{"formula": "PdNi₂Se₄", "sg": "Cmmm", "xc": "PBEsol+DMFT", "largest lasting moment of a d shell in the paramagnet [μB]": 0.209, "largest instantaneous moment of a d shell [μB]": 1.049, "mass enhancement of the quasiparticles": 1.395}
{"formula": "AuNi", "sg": "P4/nmm", "xc": "PBEsol+DMFT", "largest lasting moment of a d shell in the paramagnet [μB]": 0.383, "largest instantaneous moment of a d shell [μB]": 1.026, "mass enhancement of the quasiparticles": 2.564}
{"formula": "Ni₂ScP₂", "sg": "I4/mmm", "xc": "PBEsol+DMFT", "largest lasting moment of a d shell in the paramagnet [μB]": 0.006, "largest instantaneous moment of a d shell [μB]": 0.952, "mass enhancement of the quasiparticles": 1.114}
{"formula": "FeAsF₆", "sg": "R3̄", "xc": "PBEsol+DMFT", "remark": "not the ground state", "largest lasting moment of a d shell in the paramagnet [μB]": 4.808, "largest instantaneous moment of a d shell [μB]": 4.826}
{"formula": "Al₄Co₅Si", "sg": "P4/mmm", "xc": "PBEsol+DMFT", "largest lasting moment of a d shell in the paramagnet [μB]": 0.245, "largest instantaneous moment of a d shell [μB]": 1.325, "mass enhancement of the quasiparticles": 1.452}
{"formula": "W₃V", "sg": "Immm", "xc": "PBEsol+DMFT", "largest lasting moment of a d shell in the paramagnet [μB]": 0.107, "largest instantaneous moment of a d shell [μB]": 1.782, "mass enhancement of the quasiparticles": 1.072}
{"formula": "SnNi₃", "sg": "Pm3̄m", "case": "at the lattice parameters of Ni₃Ga", "xc": "PBEsol+DMFT", "largest lasting moment of a d shell in the paramagnet [μB]": 0.062, "largest instantaneous moment of a d shell [μB]": 0.958, "mass enhancement of the quasiparticles": 1.417}
{"formula": "V2Fe", "sg": "P-3m1", "case": "at 2.5 GPa", "xc": "PBEsol+DMFT", "largest lasting moment of a d shell in the paramagnet [μB]": 0.189, "largest instantaneous moment of a d shell [μB]": 1.867, "mass enhancement of the quasiparticles": 1.287}
{"formula": "Al₂RhTi", "sg": "I4/mmm", "case": "under an applied pressure of 4.5 GPa", "xc": "PBEsol+DMFT", "largest lasting moment of a d shell in the paramagnet [μB]": 0.937, "largest instantaneous moment of a d shell [μB]": 1.825}
{"formula": "NbTaGe", "sg": "Fmmm", "xc": "PBEsol+DMFT", "largest lasting moment of a d shell in the paramagnet [μB]": 0.081, "largest instantaneous moment of a d shell [μB]": 1.732, "mass enhancement of the quasiparticles": 1.059}
{"formula": "TiHf₅S₆", "sg": "P6̄2m", "case": "ε_biax = +2% in the (0001) plane", "xc": "PBEsol+DMFT", "largest lasting moment of a d shell in the paramagnet [μB]": 0.000, "largest instantaneous moment of a d shell [μB]": 1.578, "mass enhancement of the quasiparticles": 1.041}
{"formula": "NiPdTe₄", "sg": "P2/m", "xc": "PBEsol+DMFT", "largest lasting moment of a d shell in the paramagnet [μB]": 0.082, "largest instantaneous moment of a d shell [μB]": 1.013, "mass enhancement of the quasiparticles": 1.091}